Calculated properties

HCl-exposed hydroxylated m-ZrO2(001) (starting surface 7.5 bridging OH/nm², HCl uptake 5.6 per nm²) (surface unit cell of 1.07 nm²) was studied in RPBE//r2SCAN+rVV10 (remark: a rebuilt layer, which a real surface needn't reach), where its vacuum-level shift ΔE_vac from the unmodified surface, with the slab-interior potential as reference equals 1.71 eV.

Within RPBE//r2SCAN+rVV10, the clean AlN(10-10) surface after uptake of 2.2 Cl atoms/nm² (surface unit cell of 0.93 nm²) is found to have a vacuum-level shift ΔE_vac from the unmodified surface, with the slab-interior potential as reference of 1.16 eV.

GaN(10-10) with 4.1 × 10¹⁴ OH cm⁻² replaced by Br, starting from one OH per top Ga and one H per top N (surface unit cell of 0.99 nm²) was studied in r2SCAN+rVV10, where its vacuum-level shift ΔE_vac from the unmodified surface, with the slab-interior potential as reference equals 0.80 eV.

Within RPBE//r2SCAN+rVV10, tetragonal SrTiO3(001) in a reconstructed, hydroxylated SrO-terminated form with OH shared between two Sr and lattice OH, after Br substitution of 6.6 OH nm⁻² (surface unit cell of 1.21 nm²) (remark: a rebuilt layer, which a real surface needn't reach) is found to have a vacuum-level shift ΔE_vac from the unmodified surface, with the slab-interior potential as reference of 2.79 eV.